Simulation summary

[HISS] C vacancy (V_C) near the SiO2/4H-SiC(1-100) interface, on the 4H-SiC side, 2.0 Å from interface 1, site with 4 Si nearest neighbors (remark: one site in one model; the defect moves or rebonds away from this site; includes a wider rearrangement of the stack; the same calculation in HSE06 missed its lab check): defect effective U parameter centered on charge state +1 = 0.69 eV